Simulation summary

At the r2SCAN+rVV10//rev-vdW-DF2 level, the surface reaction cyclo[C(CCH3)CHCH(O)CHCH](ads) → cyclo[C(CCH2)CHCH(O)CHCH](ads) + H(ads) on Ru(10-11) (remark: the same calculation in rev-vdW-DF2 missed its lab check) shows an activation barrier from the adsorbed reactant of 0.28 eV. According to optB88-vdW//rev-vdW-DF2, the reaction HF* → F* + H* on Mo(110) precovered with 10.7 O per nm² (1.12 nm² cell) (remark: the same calculation in rev-vdW-DF2 missed its lab check on clean surfaces' barriers; the layer has a lower arrangement that the search missed) has an activation barrier from the adsorbed reactant of 0.80 eV, an energy of the transition state relative to the gas-phase reactant of 0.36 eV and an energy of the transition state less that on the clean surface, both relative to the gas of 0.57 eV.